DFT results

Q: What does r2SCAN give for an In atom (with a share of the trapped electrons; neighbours O at 2.14, 2.17, 2.18 and 2.23 Å; nearest metal In at 2.70 Å; 1.75 Å from the defect) at an O vacancy (charge 0; the missing O was bonded to 2 In and 1 Zn; nearest metals In at 1.8 Å, In at 1.8 Å, Zn at 2.9 Å, Zn at 3.4 Å and Ga at 3.6 Å) in non-crystalline InGaZnO₄ (remark: a learned potential made the glass)?
A: The s-electron gain inside the atomic sphere vs. the same atom with no defect is 0.08.